BaSr2Au9 [R-3m, rhombohedral] by r2SCAN meta-GGA → ρλ product along the least favorable axis 21.1 ×10⁻¹⁶ Ω m²
BaMgZnSn2 [I-4m2, tetragonal] by r2SCAN meta-GGA → ρλ product along the least favorable axis 67.4 ×10⁻¹⁶ Ω m²
La3NiPd3 [Imm2, orthorhombic] by r2SCAN meta-GGA → ρλ product along the least favorable axis 31.0 ×10⁻¹⁶ Ω m²
CaAu2Ga2 [I4/mmm, tetragonal] by r2SCAN meta-GGA → ρλ product along the least favorable axis 14.5 ×10⁻¹⁶ Ω m²
Mn2CoPt5 [Pbam, orthorhombic] by r2SCAN meta-GGA → ρλ product along the least favorable axis 22.5 ×10⁻¹⁶ Ω m²
ScZrNi [Pnma, orthorhombic] by r2SCAN meta-GGA → ρλ product along the least favorable axis 29.7 ×10⁻¹⁶ Ω m²
Sc2MgBi [P4/mmm, tetragonal] by r2SCAN meta-GGA → ρλ product along the least favorable axis 219 ×10⁻¹⁶ Ω m²
Sr2IrN2 [I4/mmm, tetragonal] by r2SCAN meta-GGA → ρλ product along the least favorable axis 44.1 ×10⁻¹⁶ Ω m²
Hf3CP2 [P-3m1] by r2SCAN meta-GGA → ρλ product along the least favorable axis 15.7 ×10⁻¹⁶ Ω m²
YCu2In5 [Immm, orthorhombic] by r2SCAN meta-GGA → ρλ product along the least favorable axis 24.6 ×10⁻¹⁶ Ω m²
MnRh3In2 [P-3m1, trigonal] by r2SCAN meta-GGA → ρλ product along the least favorable axis 23.1 ×10⁻¹⁶ Ω m², transport spin polarization Pt 24 %
La2MgAu4Ge3 [P-4m2, tetragonal] by r2SCAN meta-GGA → ρλ product along the least favorable axis 27.7 ×10⁻¹⁶ Ω m²
Zr2FeRu [P4/mmm, tetragonal] by r2SCAN meta-GGA → ρλ product along the least favorable axis 27.7 ×10⁻¹⁶ Ω m²
Cr2FeCo9 [P4/mmm, tetragonal] by r2SCAN meta-GGA → ρλ product along the least favorable axis 14.3 ×10⁻¹⁶ Ω m², transport spin polarization Pt -9 %
LaPdAl2 [Cmcm, orthorhombic] by r2SCAN meta-GGA → ρλ product along the least favorable axis 28.1 ×10⁻¹⁶ Ω m²
Sc2Ru5GaB2 [P4/mbm, tetragonal] by r2SCAN meta-GGA → ρλ product along the least favorable axis 23.3 ×10⁻¹⁶ Ω m²
SmZnGa [P6_3/mmc, hexagonal] by r2SCAN meta-GGA → ρλ product along the least favorable axis 36.5 ×10⁻¹⁶ Ω m²
ScTaC2 [R-3m, rhombohedral] by r2SCAN meta-GGA → ρλ product along the least favorable axis 27.8 ×10⁻¹⁶ Ω m²
Y2MnPt3Al4 [P-4m2, tetragonal] by r2SCAN meta-GGA → ρλ product along the least favorable axis 47.3 ×10⁻¹⁶ Ω m²
Y2PtAl [P2_1/m, monoclinic] by r2SCAN meta-GGA → ρλ product along the least favorable axis 34.3 ×10⁻¹⁶ Ω m²
HfNiGe [Pnma, orthorhombic] by r2SCAN meta-GGA → ρλ product along the least favorable axis 191 ×10⁻¹⁶ Ω m²
Y2WCrSi2C [Cm] by r2SCAN meta-GGA → ρλ product along the least favorable axis 47.8 ×10⁻¹⁶ Ω m², transport spin polarization Pt -24 %
Ba2Pd4Sb3P [P-4m2, tetragonal] by r2SCAN meta-GGA → ρλ product along the least favorable axis 95.3 ×10⁻¹⁶ Ω m²
YCu2AlGe [I4mm, tetragonal] by r2SCAN meta-GGA → ρλ product along the least favorable axis 15.0 ×10⁻¹⁶ Ω m²
MoNi3Pt [P-1] by r2SCAN meta-GGA → ρλ product along the least favorable axis 14.3 ×10⁻¹⁶ Ω m², transport spin polarization Pt 16 %
La2RhAgC [P4/mmm, tetragonal] by r2SCAN meta-GGA → ρλ product along the least favorable axis 21.2 ×10⁻¹⁶ Ω m²
MnFe2Ge2 [Pmma, orthorhombic] by r2SCAN meta-GGA → ρλ product along the least favorable axis 35.9 ×10⁻¹⁶ Ω m²
RhAu2Zn5 [I4/mmm, tetragonal] by r2SCAN meta-GGA → ρλ product along the least favorable axis 18.0 ×10⁻¹⁶ Ω m²
NiPSe [P2_1/c, monoclinic] by r2SCAN meta-GGA → ρλ product along the least favorable axis 29.2 ×10⁻¹⁶ Ω m²
Y2CuN [Cmcm, orthorhombic] by r2SCAN meta-GGA → ρλ product along the least favorable axis 56.5 ×10⁻¹⁶ Ω m², transport spin polarization Pt -20 %
YFe4Ge6 [I-42m, tetragonal] by r2SCAN meta-GGA → ρλ product along the least favorable axis 386 ×10⁻¹⁶ Ω m²
CaLa2BiN [P4/mmm, tetragonal] by r2SCAN+rVV10 → ρλ product along the least favorable axis 15.1 ×10⁻¹⁶ Ω m²